| crystal | space group | case | functional | remark | shortest B-P bond length at the P core [Å] | length of the most extended boron–phosphorus bond at the phosphorus core [Å] | P-P bond length at the P core [Å] |
|---|---|---|---|---|---|---|---|
| BP | F-43m | 90° Shockley partial, Burgers vector 1/6⟨112⟩, line along ⟨110⟩, glide plane (111), core structure: glide set, with the single-period reconstruction, dipole array with cores 16 Å apart | r²SCAN | not checked against measurements; the cell has little or no gap, so it may not be converged | 1.91 | 2.11 | 2.55 |